Calculations on AgSn2Sb in R3m with DFT (PBEsol) (remark: without LO-TO splitting) yield a highest zone-center phonon of 137 cm-1.
Calculations on Sc2S2Te in Immm with DFT (PBEsol) yield a volume of 24.2 Å³/atom.
With hybrid DFT (HSE06), we obtain for LiSb3O4Cl2 in Amm2 a calculated smallest direct gap of 3.477 eV.
Calculations on Ni3PdZn8 in Pm-3m with WC (remark: doubtful) yield a density of states within about 0.4 eV of the Fermi level of 0.395 states/eV per atom.
Calculations on HfPt in P4/nmm with SOGGA yield a density of states within about 0.2 eV of the Fermi level of 0.874 states/eV per atom and a mean Fermi velocity of 3.642 10⁵ m/s.
With DFT (LDA), we obtain for Hf3S4Se2 in P3m1 an electron effective mass of 0.54 m_e.
Calculations on Ba2LaRuO6 in P-1 (pressure: 4 GPa) with DFT (PBEsol) (remark: not the ground state) yield a magnetic moment of 0.30 μB/atom.
Calculations on CaBePH in P3m1 with MACE-MPA-0 (machine-learned potential) yield a shear modulus (Hill average) of 54.39 GPa, a Young's modulus (Hill average) of 128.7 GPa, an elastic constant C11 of 183.7 GPa, an elastic constant C12 of 49.58 GPa, an elastic constant C13 of 24.76 GPa and an elastic constant C33 of 89.25 GPa.
Calculations on NiAg2In in I4/mmm with PBEsol+DMFT yield a largest lasting moment of a d shell in the paramagnet of 0.135 μB, a largest instantaneous moment of a d shell of 0.952 μB and a mass enhancement of the quasiparticles of 1.402.
Calculations on BaSrSeTe in R3m with PET-MAD-S 1.6 (machine-learned potential) yield a lowest optical phonon at the zone centre (negative if imaginary) of 80.11 cm⁻¹.
With DFT (r2SCAN), we obtain for SrZnInAl2 in Imm2 a density of states within about 0.2 eV of the Fermi level of 0.208 states/eV per atom, a Drude plasma energy (mean over directions) of 4.584 eV and a resistivity times mean free path, ρλ (mean over directions) of 23.06 10⁻¹⁶ Ω m².
Calculations on Rb2SeO2F4 in I4/m (with the lattice vectors of Rb2TeO2F4) with CAM-B3LYP yield a calculated smallest direct gap of 8.409 eV.